DFT results

compound	symmetry	system	functional	remark	result
CH2C on Si-terminated C54-TiSi2(111)	-	-	rev-vdW-DF2	-	d(C_ads–Si_surf), shortest 1.85 Å; d(C_ads–Ti_surf), shortest 2.25 Å; r(C–C) within the adsorbate 1.39 Å; intramolecular C–H bond length of the adsorbed species 1.09 Å
amorphous oxide with a metal composition of In:Ga:Zn = 3:2:1	-	Ga atom (neighbours O at 1.83 and 1.83 Å; H at 1.76 Å; nearest metal Zn at 2.81 Å; 1.76 Å from the defect) with the most spin in its sphere at an O vacancy holding one H (charge 0; as H on metal; the missing O was bonded to 2 In and 1 Ga; nearest metals Ga at 1.9 Å, In at 2.0 Å, In at 2.3 Å, Ga at 3.3 Å and Zn at 3.4 Å)	HSE06 on r2SCAN geometries	not checked against measurements; a learned potential made the glass; it may ionize in a larger cell; this method's Ga and In couplings were 30 to 70% too small in two measured radicals; the isotropic part lacks core polarization; this form is never the stable one in HSE06	⁶⁹Ga Fermi-contact hyperfine constant 3152 MHz; principal value of A(⁶⁹Ga) with the smallest magnitude 3072 MHz; intermediate-magnitude ⁶⁹Ga A-tensor principal component 3078 MHz; largest-magnitude principal value of the ⁶⁹Ga hyperfine tensor 3306 MHz
zinc-blende AlAs	-	As-site Sb (Sb(As)), neutral, defect concentration 1 × 10²⁰ cm⁻³	HSE06 (partly with r2SCAN force constants) + T-matrix and Boltzmann transport	the same calculation in r2SCAN missed its lab check	κph at room temperature for a 20 nm phonon-boundary scattering length 7.99 W/m·K; κph at room temperature for a 100 nm phonon-boundary scattering length 18.3 W/m·K; κph at room temperature for a 1000 nm phonon-boundary scattering length 35.3 W/m·K
dissociation of adsorbed PH2 into adsorbed PH and H on Ni/Si-terminated NiSi(010) (b < a < c setting)	-	-	rev-vdW-DF2	-	breaking P-H bond distance at the TS 1.73 Å; transition-state imaginary-mode wavenumber with immobile slab atoms, sign dropped 347 cm⁻¹; q_ads(TS), net Bader charge -0.78 e; zero-point energy contribution to the forward activation barrier -0.10 eV
In2O3 (amorphous)	-	O atom (bonded to 4 In at 2.17 to 2.23 Å), defect-free, melt-quenched sample 2	HSE06 on r2SCAN geometries	such values missed their lab check; a learned potential made the glass	¹⁷O C_Q 2.75 MHz
CsCl-type PdMg	Pm-3m, cubic	r2SCAN-optimized geometry	PBEsol + Boltzmann transport with a constant relaxation time	the same calculation in r2SCAN missed its lab check on Hall coefficients for a constant mean free path; the lattice has imaginary phonons at 295 K in one or more functionals	weak-field ordinary Hall coefficient at 295 K -0.157 ×10⁻¹⁰ m³/C
gaseous IrBr(CO)3⁺	-	doublet, cation of: bromotricarbonyliridium	ωB97X-D3(BJ)	-	r(Ir-Br) 2.375 Å; shortest Ir–C bond length (central atom to ligand) 1.949 Å; maximum Ir–C distance (central atom to ligand) 1.986 Å; smallest Br–Ir–C bond angle 87 deg; maximum bond angle θ(Br-Ir-C) 156 deg; smallest ∠(C–Ir–C) 93 deg
TaN	P-6m2, hexagonal	suspended 1.14 nm diameter [2-1-10]-oriented nanowire, Ta14N14 per period, 28 atoms in total	PBEsol on rescaled r2SCAN geometries	-	highest atom-resolved magnetic moment 0.41 μ_B; lowest site magnetic moment (largest moment taken as positive) -0.32 μ_B; signed sum of atomic magnetic moments in the 28-atom cell 0.13 μ_B
O vacancy holding one H in amorphous In-Ga oxide (In:Ga = 1:2)	-	two H–Ga bonds (1.59 Å, 2.03 Å), first O neighbour of H at 2.39 Å, defect in the +1 charge state	r2SCAN	a learned potential made the glass; this method's wavenumbers just missed their lab check	highest-frequency H vibrational mode (harmonic) 1780 cm⁻¹; Bader charge of the hydrogen atom -0.43 e
reaction TiCpN* + H* → TiN* + CpH* on N/Ti-terminated TiN(100)	-	-	rev-vdW-DF2	this method missed its lab check; only an estimate, as no saddle converged	activation energy relative to the separately adsorbed reactants 1.83 eV
AlN (wurtzite), Zn content 4.17% and Ge content 4.17% of cation sites	-	fully relaxed, single Al44Zn2Ge2N48 SQS, single domain	r2SCAN	not checked against measurements	elastic stiffness constant C11 398 GPa; elastic stiffness constant C12 136 GPa; elastic stiffness constant C13 104 GPa; elastic stiffness constant C33 384 GPa; elastic stiffness constant C44 119 GPa
the reaction Ti(CH3NCH2)* → Ti* + CH3NCH2* on Si-terminated TiSi(210) (axes b < c < a)	-	-	optB88-vdW//rev-vdW-DF2	this method puts whole depositions too far uphill	ΔEr (each adsorbed species calculated separately) 0.83 eV
β-Si3N4	P63/m	Mg on Si's site next to P on Si's site, charge -1, atom: P with 4 N at 1.57 to 1.68 Å, part of the defect	r2SCAN	-	QTAIM atomic charge of P in the ground state 3.47 e
organosilicate glass (SiCOH) with one methyl group to three Si (modelled as Si30C10O55H30)	-	one Xe atom	PBE0-D3(BJ) on r2SCAN+rVV10 geometries	not checked against measurements; the glass is a bond-switching model	dissolution energy at the most favourable site (referenced to the free gas, negative for binding, 5-cell median) -0.31 eV
an isolated pair of neutral Li atoms	-	lowest electronic state found, spin-unrestricted	scalar-relativistic PBE0	unlike r2SCAN's	number of excess majority-spin electrons at a distance of 0.5 Å 0.00; number of excess majority-spin electrons at a distance of 1.3 Å 0.00
otherwise H-covered Si(001)-2×1	-	band of the rock of SiH3 bonded to Si (2 modes per cell) at the reacting site after the step Si2H6(g) → SiH3* + SiH3* (at neighbouring atoms of two dimers in one row (bare Si and bare Ge)), 2.4 nm² cell	rev-vdW-DF2	not checked against measurements; the product may have lower forms	IR intensity per cell with the field normal to the surface 1.9 km/mol